First-principles data

## ordered Hf₀.₅Zr₀.₅S₂ (Cm)
HSE06+D3(BJ) results
remark: doubtful: it includes the strain energy of another functional's geometry
ΔE_mix vs. P63mc ZrS₂ and P63mc HfS₂: 0.827 meV/atom